We ran HSE06+D3(BJ) on GeBiSe [C2/m] and found that its theoretical energy band gap is 0.29 eV.